First-principles data

r2SCAN on geometries relaxed in each spin gives gaseous Fe(C7H9O2)3 (C7H9O2 has SMILES CC(=O)C1=C([O-])CCC1) (from the P21/c crystal, 4 f.u. per primitive cell, hypothetical, assumed isostructural with the Al analogue) a S = 1/2 − S = 5/2 energy difference of 19 kJ/mol and a S = 3/2 − S = 5/2 energy difference of 59 kJ/mol.